First-principles data

Within r2SCAN, Al4PAs3 (space group Cm) is found to have a theoretical density of 3.393 g/cc, a ⟨dNN⟩ of 2.416 Å, a unit cell dimension a of 14.75 Å, a unit-cell parameter b of 3.969 Å, a lattice parameter c of 6.872 Å and an interaxial angle β in the conventional cell of 117.8 °.

Within PBE+D3(BJ), ZrSe2 (space group P6_3/mmc, no. 194) is found to have a theoretical density of 5.649 g/cc, a ⟨dNN⟩ of 2.704 Å, a unit cell dimension a of 3.663 Å, a lattice parameter c of 12.61 Å and a minimum distance from Zr to any other atom of 2.704 Å. As measured, ZrSe2 (P-3m1) has a density of 5.47 g/cm³.

ScInAl2N4 (space group P-42m, no. 111) was studied in PBEsol, where its theoretical density equals 4.480 g/cc, its ⟨dNN⟩ equals 1.968 Å, its unit cell dimension a equals 4.589 Å, its lattice parameter c equals 4.747 Å and its mean bond length between the In site and its 4 nearest neighbours equals 2.143 Å.

Within PBE, Pt2AgNiSi4 (space group Pm) is found to have a theoretical density of 9.178 g/cc, a ⟨dNN⟩ of 2.397 Å, a unit cell dimension a of 5.522 Å, a unit-cell parameter b of 3.618 Å, a lattice parameter c of 6.059 Å and an interaxial angle β in the conventional cell of 90.67 °.

Within PBEsol, BiGaN2 (space group P4/mmm, no. 123) is found to have a theoretical density of 9.387 g/cc, a ⟨dNN⟩ of 2.369 Å, a unit cell dimension a of 3.384 Å, a lattice parameter c of 4.738 Å and a mean bond length between the Bi site and its 6 nearest neighbours of 2.385 Å.

Within PBE, ZnSiP2 (space group Ama2, no. 40) is found to have a theoretical density of 3.308 g/cc, a ⟨dNN⟩ of 2.271 Å, a unit cell dimension a of 7.660 Å, a unit-cell parameter b of 7.649 Å and a lattice parameter c of 10.65 Å. When ZnSiP2 (chalcopyrite, I-42d) is measured, the density is 3.393 g/cm³ (single crystal, 298 K, X-ray density).

PtPdRu2Si4 (space group Pm, no. 6) was studied in PBE, where its theoretical density equals 8.955 g/cc, its ⟨dNN⟩ equals 2.429 Å, its unit cell dimension a equals 5.612 Å, its unit-cell parameter b equals 3.161 Å, its lattice parameter c equals 6.439 Å and its interaxial angle β in the conventional cell equals 90.10 °.

Within rev-vdW-DF2, As2SiTeO8 (space group Pm, no. 6) is found to have a theoretical density of 4.061 g/cc, a ⟨dNN⟩ of 1.745 Å, a unit cell dimension a of 4.737 Å, a unit-cell parameter b of 6.853 Å, a lattice parameter c of 5.461 Å and an interaxial angle β in the conventional cell of 90.34 °.